{"compound": "a free-standing (100) film of 6 cation layers cut from θ (C2/m) Al2O3", "system": "indexed on a 11.8 × 2.9 × 5.6 Å cell, 2×1 cell, with 2 × (O replaced by 2 F) on each face per 33 Å² cell", "method": "r2SCAN+rVV10", "remark": "not checked against measurements", "relative change in interlayer spacing from the bulk value for cation layers 1 and 2 (layer 1 at the surface, mean of the two faces) [%]": 0.9, "relative change in interlayer spacing from the bulk value for cation layers 2 and 3 (layer 1 at the surface, mean of the two faces) [%]": -0.2, "relative change in interlayer spacing from the bulk value for cation layers 3 and 4 (layer 1 at the surface, mean of the two faces) [%]": 0.0}
{"compound": "anatase TiO2 with 1 Dy for Ti and 1 F for O in 8 formula units", "system": "lowest arrangement found, stress-free, space group Cm, the ideal anatase cell's axes a ≤ b", "method": "PBEsol on r2SCAN+rVV10 geometries", "remark": "this method missed its lab check; the anatase cell is probably only metastable", "aa component of the electronic dielectric tensor": 5.76, "ε∞ (E ∥ b)": 6.25, "clamped-ion dielectric constant in the c direction": 5.66}
{"compound": "underdense amorphous InGaZnO4 of density 5.24 g/cm³", "system": "H atom (neighbours Zn at 1.60 Å (which has 3 O), Zn at 1.73 Å (4 O); nearest O at 2.53 and 2.55 Å) at interstitial H (charge -1; as H on metal; nearest metals Zn at 1.6 Å, Zn at 1.7 Å, Ga at 2.7 Å, Zn at 3.1 Å and In at 3.1 Å)", "method": "LAK on r2SCAN geometries", "remark": "such values missed their lab check, which had only other elements; a learned potential made the glass; usually not the lowest form at this charge", "quadrupolar coupling C_Q(²H) [MHz]": 0.089, "quadrupolar asymmetry": 0.03}
{"compound": "the aqueous cleavage of the Si-O bond of SiF3-OSiF3 (a cluster model of SiO2) by HF", "system": "3 further explicit waters, etchant at 1 mol/L, associative path", "method": "r2SCAN-D4/SMD//B3LYP-D4", "remark": "this method missed its lab check; no saddle was found, so a constrained structure stands in for it", "G(TS3, Si-O breaking + H transfer) − G(separated reactants) at 25 °C [kJ/mol]": 2.0}